First-principles data

The (110) surface of Pb4SnS5 (I4/m) (19.7 Å film) was studied in EV93, where its EA equals 2.7 eV.

Within DFT-PBEsol, the (110) surface of Cs2Ga2As2O (C2/m) (7.6 Å film) is found to have an EA of 1.8 eV.

The (11-20) surface of SrIn2N2 (P63/mmc) (3.5 Å film) was studied in DFT (r2SCAN), where its EA equals 2.1 eV.

Within PBEsol+D3(BJ), the (010) surface of MgHg2Te3 (#44) (film thickness 6.9 Å) is found to have an EA of 4.1 eV.